Computed values

At the TASK level, a C vacancy near the interface of SiO2 on 4H-SiC(1-100) (on the 4H-SiC side, 5.6 Å from interface 1, site with 4 Si nearest neighbors) (remark: one site in one model; the same calculation in HSE06 missed its lab check) shows an effective correlation energy U for defect charge q = +1 of 0.16 eV and an effective correlation energy U for defect charge q = 0 of 0.99 eV.
At the HISS level, N on O's site in amorphous InGaZnO4 (cooled at 3 K/ps) (at an O site originally bonded to Ga at 1.85 Å, Zn at 2.03 Å, Zn at 2.07 Å, Zn at 2.09 Å) (remark: a learned potential made the glass; not checked against measurements, and a related check on crystals missed; a single hole may be bound too weakly; one site in one model; includes a lasting rearrangement of the glass) shows an effective two-electron correlation energy (U_eff) of -0.04 eV.
At the TASK level, interstitial H near the a-Al₂O₃/a-SiO₂ interface (1.5 Å inside a-SiO₂ from interface 2, coordinated by 1 O (q = +1) or 1 Al (q = -1)) (remark: one site in one model; its depth differs with its charge; the same calculation in HSE06 missed its lab check) shows an effective correlation energy U for defect charge q = 0 of -4.23 eV.
At the DFT-r2SCAN level, vacant O site near the boundary between non-crystalline HfO₂ and non-crystalline In₃GaZn₂O₈ (interface 1, depth 1.7 Å into a-In₃GaZn₂O₈, CN(Ga) = 1, CN(In) = 2, CN(Zn) = 1) (remark: one site in one model; a nearby site is lower; a lower state of another sort isn't counted; a lower structure may be missing; the same calculation in HSE06 missed its lab check) shows an effective correlation energy U for defect charge q = +1 of -0.69 eV.
At the DD-PBE0 level, interstitial O in amorphous In-Ga-Zn oxide (In:Ga:Zn = 10:1:1) (at a site where it rests at charge 0 as a peroxide ion, with O bonded to In at 2.29 Å, In at 2.37 Å, and O bonded to Zn at 2.07 Å, In at 2.18 Å, In at 2.30 Å) (remark: a learned potential made the glass; not checked against measurements, and a related check on crystals missed; a single hole may be bound too weakly; one site in one model) shows an effective two-electron correlation energy (U_eff) of 0.00 eV.
According to DD-PBE0, a peroxide defect formed by hole self-trapping (charge state +2) in amorphous In-Ga-Zn-O (In:Ga:Zn = 3:2:1) (within a few Å of a VBM O site, initial bonds: O–In 2.01 Å, O–In 2.04 Å, O–In 2.11 Å) (remark: a learned potential made the glass; not checked against measurements, and a related check on crystals missed; a single hole may be bound too weakly; one site in one model) has an effective two-electron correlation energy (U_eff) of -0.54 eV.
According to TASK, an N vacancy near the interface of Si2N2O on Si(001) (4.6 Å into the amorphous Si2N2O from interface 2, at a site bonded to 3 Si) (remark: one site in one model; the same calculation in HSE06 missed its lab check) has an effective correlation energy U for defect charge q = 0 of -0.82 eV.
According to DFT-r2SCAN, interstitial oxygen in amorphous indium zinc oxide (In:Zn = 1:1) (at a site where it rests at charge 0 as a peroxide ion, with O bonded to Zn at 2.08 Å, In at 2.18 Å, and O bonded to Zn at 1.96 Å, In at 2.19 Å, Zn at 2.36 Å) (remark: a learned potential made the glass; not checked against measurements, and a related check on crystals missed; a single hole may be bound too weakly; one site in one model) has an effective two-electron correlation energy (U_eff) of 0.06 eV.
At the HSE06 (relaxed in HSE06) level, interstitial O in amorphous In-Ga-Zn oxide (In:Ga:Zn = 2:3:1) (at a site where it rests at charge 0 as a peroxide ion, with O bonded to In at 2.13 Å, In at 2.19 Å, and O bonded to Ga at 2.00 Å, Zn at 2.01 Å) (remark: a learned potential made the glass; not checked against measurements, and a related check on crystals missed; one site in one model) shows an effective two-electron correlation energy (U_eff) of -1.50 eV.
According to DD-PBE0, oxygen interstitial (O_i) in a-In-Ga-Zn-O with In:Ga:Zn = 1:1:2 (at a site where it rests at charge 0 as a peroxide ion, with O bonded to Ga at 2.13 Å, Zn at 2.16 Å, In at 2.22 Å, and O bonded to Ga at 1.91 Å, Zn at 2.10 Å, Zn at 2.11 Å) (remark: a learned potential made the glass; not checked against measurements, and a related check on crystals missed; a single hole may be bound too weakly; one site in one model; includes a lasting rearrangement of the glass) has an effective two-electron correlation energy (U_eff) of -0.57 eV.
According to DFT-HSE06, a Si dangling bond (backed by two Si and one O) near the interface of SiO2 on Si(001) under 1.5% biaxial tension (Si side of interface 2, d = 0.8 Å) (remark: one site in one model; this method failed its lab check) has an effective correlation energy U for defect charge q = 0 of 0.78 eV.
According to HISS, a peroxide O-O dimer (self-trapped holes, defect charge +2) in amorphous Ga-Zn-O (1:5 Ga:Zn) (within a few Å of an O site at the valence band maximum, originally coordinated to four Zn atoms at 1.91, 1.92, 2.06 and 2.08 Å) (remark: a learned potential made the glass; not checked against measurements, and a related check on crystals missed; a single hole may be bound too weakly; one site in one model; a lower form of another sort isn't counted) has an effective two-electron correlation energy (U_eff) of -0.47 eV.
At the HISS level, amorphous In-Ga-O (In:Ga = 1:5) containing one interstitial O₂ molecule (site bordering a void, geometry at charge 0: spin-triplet O₂, both O atoms without metal bonds) (remark: a learned potential made the glass; not checked against measurements, and a related check on crystals missed; one site in one model; includes a lasting rearrangement of the glass) shows an effective two-electron correlation energy (U_eff) of 0.49 eV.
At the DD-PBE0 level, the N_O defect in a-In-Ga-Zn-O with a cation ratio of In:Ga:Zn = 1:2:1 (O site originally coordinated by three Ga atoms at 1.82, 1.85 and 2.09 Å) (remark: a learned potential made the glass; not checked against measurements, and a related check on crystals missed; a single hole may be bound too weakly; one site in one model; includes a lasting rearrangement of the glass) shows an effective two-electron correlation energy (U_eff) of -0.68 eV.
At the HSE06 (relaxed in HSE06) level, the N dopant at the O site of amorphous Ga-Zn-O with cation ratio Ga:Zn = 2:1 (at an O position whose bonds measured 1.85 and 2.03 Å to Ga and 2.12 and 2.15 Å to Zn before the defect was created) (remark: a learned potential made the glass; not checked against measurements, and a related check on crystals missed; one site in one model; includes a lasting rearrangement of the glass) shows an effective two-electron correlation energy (U_eff) of -0.48 eV.
At the DFT-HSE06 level, interstitial H near the interface of amorphous SiO2 on amorphous InGaZnO4 (model 2) (3.5 Å into the amorphous InGaZnO4 from interface 2, bonded to 1 O at charge +1, bonded to 1 Ga + 1 In at charge -1) (remark: one site in one model; not converged with the cell's size; a charge may be bound only by the small cell; its depth differs with its charge; this method missed its lab check) shows an effective correlation energy U for defect charge q = 0 of -5.92 eV.
At the DFT-r2SCAN level, N on O's site in amorphous In-Ga-Zn oxide (In:Ga:Zn = 4:2:3) (at an O site originally bonded to Zn at 2.08 Å, In at 2.11 Å, In at 2.18 Å, In at 2.21 Å) (remark: a learned potential made the glass; not checked against measurements, and a related check on crystals missed; a single hole may be bound too weakly; one site in one model) shows an effective two-electron correlation energy (U_eff) of 0.53 eV.
According to DFT-r2SCAN, an In DB (neighbors: 2 P, 1 O) near the Al₂O₃/InP(001) interface (In-terminated InP) (interface 1 (cation-terminated upper (001) face of InP under Al₂O₃), 0.4 Å into InP) (remark: one site in one model; includes a wider rearrangement of the stack; the same calculation in HSE06 failed its lab check on Si and SiC) has an effective correlation energy U for defect charge q = 0 of 0.18 eV.
At the HSE06 (relaxed in HSE06) level, the N_O defect in a-In-Ga-Zn-O with a cation ratio of In:Ga:Zn = 3:1:1 (O site originally coordinated by three In atoms at 2.06, 2.06 and 2.17 Å) (remark: a learned potential made the glass; not checked against measurements, and a related check on crystals missed; one site in one model) shows an effective two-electron correlation energy (U_eff) of 0.11 eV.
At the HISS level, oxygen interstitial (O_i) in a-In-Ga-Zn-O with In:Ga:Zn = 2:1:1 (at a site where it rests at charge 0 as a peroxide ion, with O bonded to In at 2.25 Å, In at 2.30 Å, In at 2.63 Å, and O bonded to In at 2.18 Å, In at 2.29 Å, In at 2.30 Å) (remark: a learned potential made the glass; not checked against measurements, and a related check on crystals missed; a single hole may be bound too weakly; one site in one model; includes a lasting rearrangement of the glass) shows an effective two-electron correlation energy (U_eff) of -1.56 eV.
At the TASK level, an O vacancy near the interfaces of HfO₂ over SiO₂ on Si(001) (0.1 Å into the amorphous HfO2 from interface 2, the first interface of SiO2 with HfO2, at a site bonded to 2 Hf + 1 Si) (remark: one site in one model; a nearby site is lower; a lower state of another sort isn't counted; the defect moves or rebonds away from this site; includes a wider rearrangement of the stack; not converged with the cell's size; a lower structure may be missing; the same calculation in HSE06 missed its lab check) shows an effective correlation energy U for defect charge q = +1 of -2.58 eV.
At the DD-PBE0 level, a peroxide O-O dimer (self-trapped holes, defect charge +2) in amorphous In-Zn-O (5:1 In:Zn) (residing within a few Å of an O atom with states at the top of the valence band, original first shell: 1 Zn at 1.90 Å, 2 In at 2.09 and 2.22 Å) (remark: a learned potential made the glass; not checked against measurements, and a related check on crystals missed; a single hole may be bound too weakly; one site in one model) shows an effective two-electron correlation energy (U_eff) of -0.92 eV.
According to HISS, N on O's site in amorphous In-Ga-Zn oxide (In:Ga:Zn = 5:1:6) (mean over sites) (remark: a learned potential made the glass; not checked against measurements, and a related check on crystals missed; a single hole may be bound too weakly) has an effective two-electron correlation energy (U_eff) of 0.23 eV.
At the HISS level, a N3≡Ga• dangling bond near the SiO₂/Al₀.₂₅Ga₀.₇₅N polar-face interfaces (0.5 Å from interface 1 on the Al₀.₂₅Ga₀.₇₅N side, metal-face Al₀.₂₅Ga₀.₇₅N(0001) in contact with SiO₂) (remark: one site in one model; the same calculation in HSE06 failed its lab check on Si and SiC) shows an effective correlation energy U for defect charge q = 0 of 0.64 eV.